| crystal | space group | case | method | remark | result |
|---|---|---|---|---|---|
| YRu2GeP | I4mm | neutral Ge vacancy, 25-atom cell | HSE12 | - | density of states within about 0.4 eV of the Fermi level 0.359 states/eV per atom |
| Fe2Rh6B | Fm-3m | Al substituting for B, 1 in 4 | PBEsol | - | density of states within about 0.4 eV of the Fermi level 0.950 states/eV per atom; spin polarisation near the Fermi level -6.44 %; net spin moment of the cell 32.94 μB; largest spin moment on one atom 3.302 μB |
| Ag6Al5 | Cm, #8 | - | r2SCAN+D4 | - | density of states within about 0.4 eV of the Fermi level 0.300 states/eV per atom |
| Fe8Co | I4/mmm, #139 | - | MS0 | - | density of states within about 0.4 eV of the Fermi level 0.727 states/eV per atom; spin polarisation near the Fermi level 26.80 %; largest spin moment on one atom 2.434 μB |
| Ni2AgAl3 | P3m1 | - | PBEsol | - | density of states within about 0.4 eV of the Fermi level 0.494 states/eV per atom |
| InB4Sb5 | Cm, #8 | neutral interstitial lithium (Li_i), 30-atom cell | r2SCAN+SOC | - | density of states within about 0.4 eV of the Fermi level 0.185 states/eV per atom |
| Mg2Pd5Au5 | C2/m, #12 | - | HSE12s | - | density of states within about 0.4 eV of the Fermi level 0.245 states/eV per atom |
| Nb4InSiC2 | P-6m2, #187 | - | optB88-vdW | - | density of states within about 0.4 eV of the Fermi level 0.452 states/eV per atom |
| pyrite-type palladium(II) fluoride | - | antimony replacing palladium (SbPd), 1 in 8 | PBEsol | - | density of states within about 0.4 eV of the Fermi level 0.543 states/eV per atom |
| ordered In0.5Ga1.5BAs3 | Pm, #6 | germanium replacing arsenic (GeAs) (site 3 of 6), 1 in 12 | GAM | - | density of states within about 0.4 eV of the Fermi level 0.167 states/eV per atom |
| Sc2MnRh5B2 | P4/mbm, #127 | vanadium replacing manganese, 1 in 4 | r2SCAN | not the ground state | density of states within about 0.4 eV of the Fermi level 0.336 states/eV per atom; spin polarisation near the Fermi level 26.31 %; net spin moment of the cell 13.63 μB; largest spin moment on one atom 4.083 μB |
| ScHf2Si2 | P4/mbm | Sn substituting for Si, 1 in 12 | r2SCAN+SOC | - | density of states within about 0.4 eV of the Fermi level 0.728 states/eV per atom |
| Zr6Co6LiNi2 | Immm, #71 | - | SOGGA | - | density of states within about 0.4 eV of the Fermi level 1.026 states/eV per atom |
| moncheite (platinum ditelluride) | - | tin replacing tellurium (SnTe), 2.78% Sn | SOGGA | - | density of states within about 0.4 eV of the Fermi level 0.356 states/eV per atom |
| Au5AgGa2 | I4/mcm, #140 | neutral gold-site vacancy (VAu) (6-fold site), 32-atom cell | HSE06 | - | density of states within about 0.4 eV of the Fermi level 0.220 states/eV per atom |
| NbCo2Cu | Fm-3m, #225 | - | LAK | - | density of states within about 0.4 eV of the Fermi level 0.435 states/eV per atom |
| Hf3ZrSe6Te2 | P2/m | neutral H interstitial, 24-atom cell | MS1 | - | density of states within about 0.4 eV of the Fermi level 0.172 states/eV per atom |
| CaIrB | C2/m | - | r2SCAN+SOC | - | density of states within about 0.4 eV of the Fermi level 0.281 states/eV per atom |
| isoferroplatinum (FePt3) | - | lead replacing platinum (PbPt), 1 in 24 | OFR2 | not the ground state | density of states within about 0.4 eV of the Fermi level 0.928 states/eV per atom; spin polarisation near the Fermi level -36.26 %; net spin moment of the cell 33.8 μB; largest spin moment on one atom 3.328 μB |
| ordered Hf0.25Zr0.25Ti0.5Si2 | Pm, #6 | neutral silicon-site vacancy (VSi) (site 6 of 8), 24-atom cell | PBEsol | - | density of states within about 0.4 eV of the Fermi level 0.317 states/eV per atom |
| Zr3Ta2WC6 | P1, #1 | - | r2SCAN | - | density of states within about 0.4 eV of the Fermi level 0.290 states/eV per atom |
| Nb (niobium metal) | Im-3m, #229 | - | vdW-DF3-opt1 | - | density of states within about 0.4 eV of the Fermi level 1.430 states/eV per atom |
| BaSrRhGe | R3m | Mg substituting for Sr, 1 in 7 | r2SCAN | - | density of states within about 0.4 eV of the Fermi level 0.859 states/eV per atom |
| Au2In2BiSb | P-4m2, #115 | neutral indium-site vacancy (VIn) (site 1 of 2), 24-atom cell | LDA | - | density of states within about 0.4 eV of the Fermi level 0.404 states/eV per atom |
| Ni6In2BiSb | P-6m2, #187 | - | r2SCAN | - | density of states within about 0.4 eV of the Fermi level 0.573 states/eV per atom |
| Pd8AgZn2 | C2/m, #12 | neutral palladium-site vacancy (VPd) (site 2 of 4), 33-atom cell | r2SCAN | - | density of states within about 0.4 eV of the Fermi level 0.762 states/eV per atom |
| Sn6Te5 | C2/m, #12 | - | LDA | - | density of states within about 0.4 eV of the Fermi level 0.406 states/eV per atom |
| HfCu2Al | P63/mmc | neutral Cu vacancy, 32-atom cell | TM | - | density of states within about 0.4 eV of the Fermi level 0.410 states/eV per atom |
| Sr3Au2 | R-3, #148 | silver replacing gold (AgAu), 1 in 12 | HSE06 | - | density of states within about 0.4 eV of the Fermi level 0.570 states/eV per atom |
| Nb3Mo5 | Im-3m, #229 | - | r2SCAN | - | density of states within about 0.4 eV of the Fermi level 0.544 states/eV per atom |
| Ba3Au2Zn2P4 | P-3m1 | Ag substituting for Zn, 1 in 8 | r2SCAN+SOC | - | density of states within about 0.4 eV of the Fermi level 0.090 states/eV per atom |
| Hf5Si3 | P63/mcm, #193 | tungsten replacing silicon (WSi), 1 in 12 | HSE06 | - | density of states within about 0.4 eV of the Fermi level 0.420 states/eV per atom |